Formula	Symmetry	System	Theory	Remark	Result
BH₃ on clean Rh(111)	-	coverage 1.01 per nm², intact	vdW-DF2	-	length of the shortest adsorbate-to-surface B-Rh bond 2.19 angstrom
clean Mo(110) surface	-	bis(ethylcyclopentadienyl)ruthenium adsorbed on a full inhibitor layer of bis(dimethylamino)dimethylsilane (bound by SiMe2(NMe2)2 → SiC6H17N2* + ½ H2; 2.0 per nm²), less one molecule per cell,, 1.54 nm² cell	transition-state theory on optB88-vdW//r²SCAN+rVV10	not checked against measurements; with estimated vibrations	activation energy for molecular desorption from the Arrhenius equation at 250 °C 2.28 eV; log10 of the first-order rate constant for molecular desorption in s⁻¹ at 150 °C -8.8; log10 of the first-order rate constant for molecular desorption in s⁻¹ at 250 °C -3.5; log10 of the first-order rate constant for molecular desorption in s⁻¹ at 350 °C 0.0
RuSi	Pm-3m	unsupported (100) film with a thickness of 1.02 nm, made, 7 atomic layers, both faces Si-terminated, 300 K, current along [010]	RPBE on rescaled r²SCAN geometries	not checked against measurements; functionals differ widely on its moments	width-normalised ballistic conductance for a chemical potential shift of -0.2 eV 9.64 G₀/nm; width-normalised ballistic conductance for a chemical potential shift of -0.1 eV 10.8 G₀/nm; width-normalised ballistic conductance for a chemical potential shift of +0.1 eV 11.3 G₀/nm; width-normalised ballistic conductance for a chemical potential shift of +0.2 eV 10.4 G₀/nm
a-GaZnO (Ga:Zn = 5:1)	-	Ga atom (neighbours O at 1.88, 1.89, 1.89 and 1.89 Å; nearest metal Ga at 2.99 Å; 1.97 Å from the defect) at an O vacancy (charge +1; the missing O was bonded to 3 Ga; nearest metals Ga at 1.8 Å, Ga at 2.0 Å, Ga at 2.3 Å, Ga at 3.2 Å and Ga at 3.7 Å)	LAK on r²SCAN geometries	a learned potential made the glass; this form is never the stable one in HSE06	local s spin magnetization inside the PAW sphere 0.011 electrons; l = 1 projected spin population in the atom's PAW augmentation sphere 0.011 electrons; spin-up minus spin-down d occupation in the atom's PAW sphere 0.007 electrons
InP	F-43m	silicon on the indium sublattice at the In-core 90° Shockley partial dislocation, Burgers vector 1/6⟨112⟩, line along ⟨110⟩, glide plane (111), core structure: glide set, with the double-period reconstruction, one defect per 16.7 Å of line	r²SCAN	this method missed its lab check in Si; includes the potential of a charged line, which depends on the cell	dislocation binding energy of the defect with charge +1, positive if attractive 0.67 eV
amorphous SiO₂ with 4.1 OH/nm²	-	reaction O-H* + Ru(EtCp)2 → O-Ru(EtCp)* + EtCpH (Ru(EtCp)2 = bis(ethylcyclopentadienyl)ruthenium) at a full inhibitor layer of butyltrihydroxysilane (bound by Si(nBu)(OH)3 + H* → SiC4H11O2* + H2O; 2.8 per nm²), less one molecule per cell,, 1.45 nm² cell, gas at 10 Pa	transition-state theory on ωB97M-V//r²SCAN+rVV10	not checked against measurements; one patch of a glass that a learned potential made; the separated products may be too high; the slab has a lower form; with estimated vibrations	Ea,des of the gaseous product at 250 °C (Arrhenius) 0.86 eV; lg(k_des/s⁻¹) for gaseous product desorption, T = 250 °C 9.4
GaP	-	substitutional B on the P site, charge -2	PBEsol	-	distance between B and its 4 nearest Ga neighbours 2.07 angstrom; k_stretch(B–Ga) for the 4 nearest Ga atoms 8.3 eV/Å²
gaseous TaF4(NMe2)	-	-	PBE0-D3(BJ)	-	dipole moment of the molecule, μ 3.68 D; HOMO energy, E_HOMO -7.88 eV; theoretical ΔE_HOMO-LUMO 5.75 eV; zero-point vibrational energy 240.1 kJ mol⁻¹; standard molar entropy S°_m(298 K) 434 J/(mol K); harmonic wavenumber of the strongest infrared band 640 cm^-1
β-Si₃N₄	-	substitutional Mg on the Si site, charge -2, atom: N with 2 Si at 1.65 Å and 1 Mg at 1.94 Å, 1.9 Å from the defect	PBEsol ΔSCF on r²SCAN geometries	such values missed their lab check	N 1s core-level shift relative to the same site in the perfect crystal -2.56 eV; ΔEB(N 1s) relative to the perfect-crystal N site average -2.47 eV
Lu/Ta co-doped tetragonal HfO₂ (P42/nmc) with 6.25% Lu and 6.25% Ta on the cation sites	-	stress-free, one quasi-random Hf28Lu2Ta2O64 cell	r²SCAN+rVV10	the tetragonal cell is distorted, and is tetragonal only on average	effective coordination number of lutetium 7.5; mean Lu bond length 2.274 angstrom; effective coordination number of hafnium 6.6; mean Hf bond length 2.133 angstrom; effective coordination number of tantalum 5.1; mean Ta bond length 1.966 angstrom
a-InGaO (In:Ga = 1:2)	-	O atom (bonded to 2 In and 1 Ga; 3.16 Å from the defect) at an O vacancy (charge +2; the missing O was bonded to 1 In and 2 Ga; nearest metals In at 1.9 Å, Ga at 2.0 Å, Ga at 2.1 Å, In at 3.3 Å and In at 3.4 Å)	LAK on r²SCAN geometries	such values missed their lab check; a learned potential made the glass; includes a lasting rearrangement of the glass	nuclear quadrupole coupling constant C_Q of ¹⁷O 5.23 MHz
free-standing Hf₀.₅Zr₀.₅O₂ slab (parent phase: polar orthorhombic Pca21, orientation: (010), cation layers: 6)	-	polar axis c, Hf and Zr in alternate planes, with 1 × (O added as a peroxide) on each face per 27 Å² cell	HSE06 on r²SCAN+rVV10 geometries	not checked against measurements; the k-mesh can miss a band edge	ionisation potential referenced to the higher of the two faces' vacuum levels 8.17 eV; depth of the valence band maximum below the lower of the two surface vacuum levels 8.06 eV; electron affinity of the surface with the higher vacuum level 2.89 eV; EA (lower-vacuum-level face) 2.78 eV; theoretical bandgap (counting any surface states) 5.28 eV